Computed values

Crystal; Symmetry; System; Method; Remark; Result
TiSi2O6; C222, #21; Sb(Si), 25% Sb doping; DFT (LDA); doubtful; "unit cell dimension b 9.540 Å; mean distance between the dopant and its 4 nearest neighbours 1.963 Å; volumetric strain based on volume per atom 9.046 %"
LaIn3; -; (111)-oriented slab, ~8 Å thick, outermost In replaced by Pb; DFT-PBE; -; density of electronic states g(E) within roughly 0.2 eV on either side of the Fermi level 0.503 states/eV per atom
ordered Ga0.125Al0.875; R-3m, #166; -; r2SCAN+D3(BJ)-ATM; doubtful: it includes the strain energy of another functional's geometry; E_form 0.02 eV per atom
(11-20) ordered In0.4Al0.6P0.6As0.4 surface; R3m, #160; 6.1 Å thick layer; revPBE+D3(BJ); -; electron affinity χ 4.67 eV